{"formula": "IrPtAl2", "sg": "P4/mmm, No. 123", "xc": "DFT-PBE", "cell volume per atom [Å³/atom]": 14.3}
{"formula": "Cd2ZnSSe2", "sg": "Cm, No. 8", "case": "(100) biaxial strain, ε = +2%", "xc": "DFT (r2SCAN)", "largest S–ligand distance in the first coordination shell [angstrom]": 2.590, "strain along the (100) plane normal [%]": -2.320}